{"compound": "Y₆WO₁₂", "space_group": "R3̄", "method": "r²SCAN", "elastic compliance sum S11 + S12 at 0 K [1/TPa]": 3.44, "s13(0 K) [1/TPa]": -1.23, "s33(0 K) [1/TPa]": 4.62}
{"compound": "BiSiSe₃", "space_group": "R3̄", "method": "r²SCAN+rVV10", "elastic compliance sum S11 + S12 at 0 K [1/TPa]": 10.1, "s13(0 K) [1/TPa]": -4.22, "s33(0 K) [1/TPa]": 40.5}
{"compound": "niobium phosphide", "space_group": "I4₁md", "method": "r²SCAN", "elastic compliance sum S11 + S12 at 0 K [1/TPa]": 2.64, "s13(0 K) [1/TPa]": -1.18, "s33(0 K) [1/TPa]": 4.68}
{"compound": "ScCr₆Ge₆", "space_group": "Amm2", "method": "r²SCAN", "s11(0 K) [1/TPa]": 4.10, "s22(0 K) [1/TPa]": 6.58, "s33(0 K) [1/TPa]": 6.04, "s12(0 K) [1/TPa]": -0.87, "s13(0 K) [1/TPa]": -0.97, "s23(0 K) [1/TPa]": -0.47}
{"compound": "chalcopyrite copper indium telluride", "method": "r²SCAN+rVV10", "elastic compliance sum S11 + S12 at 0 K [1/TPa]": 16.6, "s13(0 K) [1/TPa]": -10.2, "s33(0 K) [1/TPa]": 27.2}
{"compound": "hausmannite (trimanganese tetraoxide)", "method": "r²SCAN+U", "elastic compliance sum S11 + S12 at 0 K [1/TPa]": 4.54, "s13(0 K) [1/TPa]": -2.87, "s33(0 K) [1/TPa]": 9.77}
{"compound": "marcasite-type ruthenium ditelluride", "space_group": "Pnnm", "method": "r²SCAN", "s11(0 K) [1/TPa]": 7.01, "s22(0 K) [1/TPa]": 4.28, "s33(0 K) [1/TPa]": 6.01, "s12(0 K) [1/TPa]": -1.09, "s13(0 K) [1/TPa]": -2.59, "s23(0 K) [1/TPa]": -0.55}
{"compound": "TaW₃", "space_group": "Immm", "method": "r²SCAN", "s11(0 K) [1/TPa]": 2.56, "s22(0 K) [1/TPa]": 3.04, "s33(0 K) [1/TPa]": 3.09, "s12(0 K) [1/TPa]": -0.68, "s13(0 K) [1/TPa]": -0.71, "s23(0 K) [1/TPa]": -1.21}
{"compound": "Ba2MoO5", "space_group": "Pna21", "method": "r²SCAN", "s11(0 K) [1/TPa]": 14.4, "s22(0 K) [1/TPa]": 10.6, "s33(0 K) [1/TPa]": 11.0, "s12(0 K) [1/TPa]": -5.82, "s13(0 K) [1/TPa]": 0.71, "s23(0 K) [1/TPa]": -4.61}
{"compound": "Y₃ScO₆", "space_group": "R3̄", "method": "r²SCAN", "elastic compliance sum S11 + S12 at 0 K [1/TPa]": 4.48, "s13(0 K) [1/TPa]": -2.56, "s33(0 K) [1/TPa]": 7.84}
{"compound": "melilite-type Sr₂MnSi₂O₇", "method": "r²SCAN+U", "elastic compliance sum S11 + S12 at 0 K [1/TPa]": 5.65, "s13(0 K) [1/TPa]": -2.32, "s33(0 K) [1/TPa]": 9.28}
{"compound": "alpha-magnesium orthogermanate", "method": "r²SCAN", "s11(0 K) [1/TPa]": 6.13, "s22(0 K) [1/TPa]": 5.32, "s33(0 K) [1/TPa]": 3.50, "s12(0 K) [1/TPa]": -1.55, "s13(0 K) [1/TPa]": -0.90, "s23(0 K) [1/TPa]": -0.73}
{"compound": "Mg₂B₂₄C", "space_group": "P4̄n2", "method": "r²SCAN", "elastic compliance sum S11 + S12 at 0 K [1/TPa]": 1.76, "s13(0 K) [1/TPa]": -0.19, "s33(0 K) [1/TPa]": 2.06}
{"compound": "Zr₅Te₄", "space_group": "I4/m", "method": "r²SCAN", "elastic compliance sum S11 + S12 at 0 K [1/TPa]": 7.86, "s13(0 K) [1/TPa]": -3.10, "s33(0 K) [1/TPa]": 10.7}
{"compound": "B8 aluminum arsenide", "method": "r²SCAN", "elastic compliance sum S11 + S12 at 0 K [1/TPa]": 5.37, "s13(0 K) [1/TPa]": -1.56, "s33(0 K) [1/TPa]": 6.58}
{"compound": "CuBS2", "space_group": "I-42d", "method": "r²SCAN", "elastic compliance sum S11 + S12 at 0 K [1/TPa]": 5.69, "s13(0 K) [1/TPa]": -2.93, "s33(0 K) [1/TPa]": 8.71}